First-principles data

When YScInN₃ (I4mm, tetragonal) ((100)-plane biaxial strain: +2%, cell clamped out of plane) is calculated with GLLB-SC, the CBM effective mass is 0.22 mₑ.

When cubic perovskite CaZrO₃ is calculated with PBEsol, the calculated minimum direct band gap is 3.575 eV.